Simulation summary

tetragonal Ba₂Cu₂SeSF₂ (space group No. 99) by r²SCAN => rms displacement along one axis at 0 K (Ba) 0.038 Å, rms displacement along one axis at 0 K (Cu) 0.063 Å, rms displacement along one axis at 0 K (Se) 0.044 Å, rms displacement along one axis at 0 K (S) 0.055 Å, rms displacement along one axis at 0 K (F) 0.064 Å
trigonal BaSi₄O₉ (space group No. 150), conduction electrons by HSE06 + spin-orbit coupling => Seebeck coefficient at 600 K (doping 1e+18 per cm³) -537 μV/K, Seebeck coefficient at 600 K (doping 1e+19 per cm³) -341 μV/K, Seebeck coefficient at 600 K (doping 1e+20 per cm³) -163 μV/K, Seebeck coefficient at 600 K (doping 1e+21 per cm³) -67 μV/K
Ba2ScGaS5 (space group Cmc21), at 600 K by r2SCAN+rVV10 => lattice thermal conductivity (a) 2.4 W/(m K), lattice thermal conductivity (b) 0.79 W/(m K), lattice thermal conductivity (c) 1.1 W/(m K)
trigonal MnCoGe (space group No. 156), at 600 K by r²SCAN (remark: metallic, and in good metals electrons carry most of the heat; by PBEsol, their part is 15 W/(m K) at 300 K; the lattice part leaves out scattering by electrons, so may be too high) => lattice thermal conductivity (a) 2.3 W/(m K), lattice thermal conductivity (b) 2.3 W/(m K), lattice thermal conductivity (c) 1.1 W/(m K)